compound, system, method, remark, log10 of an upper bound on the high-pressure rate constant in s⁻¹ (200 °C), log10 of an upper bound on the high-pressure rate constant in s⁻¹ (300 °C), log10 of an upper bound on the high-pressure rate constant in s⁻¹ (400 °C)
gas-phase reaction GeCl2(OH)2 → GeCl2(OH) + OH, -, a collision-limit estimate on PBE0-D3(BJ), not checked against measurements, -25.7, -18.0, -12.6
the gas-phase reaction AlF2Cl → AlFCl + F, -, a collision-limit estimate on PBE0-D3(BJ), not checked against measurements, -50.4, -38.6, -30.3
gas-phase reaction SiI(NMe2)3 → SiI(NMe2)2 + NMe2, -, a collision-limit estimate on CCSD(T)//PBE0-D3(BJ), not checked against measurements, -23.8, -16.1, -10.7
gas-phase reaction ScCl3(NHMe2) → ScCl3 + HNMe2, -, a collision-limit estimate on r2SCAN-D4//PBE0-D3(BJ), not checked against measurements, -0.6, 2.7, 5.0
gas-phase reaction ZrCp2(OH)2 → ZrCp2(OH) + OH, -, a collision-limit estimate on PBE0-D3(BJ), not checked against measurements, -28.0, -19.9, -14.2
gas-phase reaction SiMe3(OMe) → SiMe2(OMe) + Me, -, a collision-limit estimate on ωB97M(2)//PBE0-D3(BJ), not checked against measurements, -24.8, -17.2, -11.9
gas-phase reaction Te(SiMe3)2 → Te(SiMe3) + SiMe3, -, a collision-limit estimate on ωB97M(2)//PBE0-D3(BJ), not checked against measurements; spin-orbit coupling is treated only roughly, -13.1, -7.4, -3.4
gas-phase reaction TiCl3(hmds) → TiCl3 + hmds, hmds: bis(trimethylsilyl)amido, a collision-limit estimate on PBE0-D3(BJ), not checked against measurements, -18.2, -11.4, -6.7